DFT results

Ti2TaCo in P4/mmm; mBEEF; density of electronic states g(E) within roughly 0.4 eV on either side of the Fermi level: 0.990 states/eV per atom